3C-SiC [F-43m], interstitial B, charge +1 by PBEsol (remark: from a small supercell, whose images affect the defect strongly) -> d_B–C (3 nearest C) 1.68 Å, stretching force constant between boron and each of its 3 nearest carbon atoms 6.7 eV/Å², d_B–Si (3 nearest Si) 2.00 Å, stretching force constant between boron and each of its 3 nearest silicon atoms 9.5 eV/Å²